| Formula | Symmetry | Theory | Incompressibility [GPa] |
|---|---|---|---|
| B2 CuPd | Pm-3m | DFT (r2SCAN) | 174 |
| ZnScGaZrN4 | Pc | DFT (r2SCAN) | 154 |